formula	symmetry	functional	result
Fe5GaPb2	I4/mmm, No. 139	DFT-PBEsol	density 10.83 g/cm³; mean distance to the nearest neighbour 2.730 Å; lattice constant a 5.554 Å; lattice constant c 7.588 Å; mean distance from the Pb site to its 8 nearest neighbours 2.730 Å
Ca2HgO2I2	C2/m, No. 12	MACE-MPA-0+D3(BJ) (machine-learned potential)	lowest optical phonon at the zone centre (negative if imaginary) 60.31 cm⁻¹